Computed values

At the r²SCAN level, an In atom (bonded to 5 O; 3.02 Å from the defect) at an O vacancy holding one H (charge +1; as H on metal; the missing O was bonded to 1 In and 3 Zn; nearest metals Zn at 1.9 Å, Zn at 2.0 Å, Zn at 2.1 Å, Zn at 2.7 Å and In at 3.0 Å) in amorphous indium zinc oxide with an atomic In:Zn ratio of 1:1 (remark: such values missed their lab check, which had only other elements; a learned potential made the glass; includes a lasting rearrangement of the glass) shows a quadrupole coupling C_Q of ¹¹⁵In of 158 MHz and a field-gradient asymmetry η of 0.28.

According to RPBE//r²SCAN+rVV10, the reaction Al(CH3)2* + F* → Al vacancy + AlF(CH3)2(g) at a top Al atom (originally bonded to 3 O and 3 F) on fluorinated α-Al2O3(0001), with 15.3 F per nm² (1.37 nm² cell) (remark: not checked against measurements) has a desorption energy of the etch product of -0.39 eV.

At the B2GP-PLYP-D3(BJ)//ωB97X-D3(BJ) level, the gas-phase ion-pair process e⁻ + ScCl₂(NCO) → ScCl₂⁺ + NCO⁻ + e⁻ (remark: not checked against measurements) shows a thermochemical threshold energy at 0 K of 8.93 eV.

According to rev-vdW-DF2, lone platinum atom on a free-standing one-layer 1H-TaS₂ membrane with one missing S atom in the top face (deposited from above, final relaxed position) (remark: the same calculation in r2SCAN+rVV10 missed its lab check) has a height above the sheet's mid-plane of 1.58 Å.

According to HSE06+D3(BJ)//r²SCAN+rVV10, a 6-atom Sb cluster on α-cristobalite SiO2(101) with 4.9 F per nm² (lowest form found, unreacted with the surface) (remark: the same calculation in r2SCAN+rVV10 missed its lab check) has a binding energy per atom against isolated adatoms (positive if bound) of 2.15 eV, a binding energy per atom against free atoms (positive if bound) of 2.40 eV and an energy to split into adsorbed clusters of 4 and 2 atoms of 1.52 eV.

According to PBE0-D3(BJ)/SMD//B3LYP-D4, the aqueous cleavage of the Si-N bond of Si(NH2)3-NHSi(CH3)3 (a cluster model of SiCN) by water (3 further explicit waters, in pure water, associative path) (remark: this method missed its lab check) has a Gibbs energy of the reactant complex relative to the separated reactants (25 °C) of -0.7 kJ/mol, a Gibbs energy of the first transition state relative to the separated reactants (Si-O forms, 25 °C) of 72.2 kJ/mol, a Gibbs energy of the first intermediate relative to the separated reactants (adduct, 25 °C) of -6.6 kJ/mol, a Gibbs energy of the second transition state relative to the separated reactants (H transfer, 25 °C) of 18.4 kJ/mol, a Gibbs energy of the second intermediate relative to the separated reactants (adduct, 25 °C) of 17.2 kJ/mol and a Gibbs energy of the third transition state relative to the separated reactants (H transfer, 25 °C) of 14.9 kJ/mol.

According to r²SCAN, the boron–fluorine complex (B_Si–Fᵢ) in 4H-SiC (P6₃mc, hexagonal) (4H polytype, charge 0, Cs symmetry, atom: the defect's B, with 1 F and 3 C as neighbours) (remark: the structure may be metastable in r2SCAN) has a single-atom (Einstein) wavenumber (stiffest axis, with all other atoms held) of 729 cm-1, a single-atom (Einstein) wavenumber (middle axis, with all other atoms held) of 693 cm-1 and a single-atom (Einstein) wavenumber (softest axis, with all other atoms held) of 632 cm-1.

At the r²SCAN+rVV10 level, a Cl atom (in Cl2MoO2; bonded to Mo, and to Ru of the surface) of reacted MoO2Cl2 (split into Cl2MoO (on Al and Ru) and O (on Al and Ru)) on clean (110)-oriented RuAl surface (coverage = 1.00/nm2) (remark: other products may be lower) shows a bond length Cl-Mo of 2.37 Å, a bond length Cl-Ru (to the surface) of 2.42 Å and a height above the adsorbate-free surface's top heavy atom of 2.7 Å.